DFT results

[PBEsol] niobium gallium carbide MAX phase, +0.75% biaxial strain in the (0001) plane: volume = 14.3 Å³/atom
[r2SCAN] trigonal Cu3Zn2Sb (space group P-3m1, No. 164): volume = 15.0 Å³/atom
[PET-OMAD-S (machine-learned potential)] triclinic Mg2ZnCd3Se4Te2 (space group P1, No. 1): volume = 28.4 Å³/atom
[MS0] tetragonal SrNi2Si2 (space group I4/mmm, No. 139), -1.2% biaxial strain in the (001) plane: volume = 16.5 Å³/atom
[LDA] Hf5In (space group P4/mmm): volume = 20.6 Å³/atom
[r2SCAN] tetragonal BaCoNiP2 (space group I-4m2, No. 119): volume = 18.1 Å³/atom
[PBEsol] Mg3La3Cu2AuZn3 (space group Imm2): volume = 20.8 Å³/atom
[r2SCAN] tetragonal Ag2TeBr4I2 (space group I4/m, No. 87): volume = 35.5 Å³/atom
[PBEsol] MnFeZn4 (space group P4/mmm), -0.8% uniaxial strain along [100]: volume = 12.8 Å³/atom
[SevenNet-0 (machine-learned potential)] Li2CdI4 (space group P-42m), +1.2% biaxial strain in the (001) plane: volume = 39.1 Å³/atom
[rMS-RPBEl] Cs4Au2PAs (space group Amm2): volume = 39.6 Å³/atom
[PET-OMAD-S (machine-learned potential)] orthorhombic vanadium monohydride (space group Cccm, No. 66): volume = 7.7 Å³/atom